First-principles data

Calculations on the (100) surface of Ca4Sb2N (I4/mmm) (4.7 Å film) with HSE06 hybrid DFT yield a computed band gap of 0.00 eV. Calculations on In6 N2 P1 Ti6 (C2/m) with DFT (PBEsol) yield a volume of 17.3 Å³ per atom. With DFT (PBEsol), we obtain for a substitutional boron impurity at the nitrogen site (next to 3 Hf and 3 Zr) in ordered Hf₀.₃₇₅Zr₀.₅Ti₀.₁₂₅N (R-3m) (1/16 substitution) a substitution energy of 2.69 eV. With r2SCAN meta-GGA, we obtain for a substitutional zirconium impurity at the titanium site in Al7 Ti1 (P2/m) (1/4 substitution) a density of states within about 0.4 eV of the Fermi level of 0.431 states/eV per atom.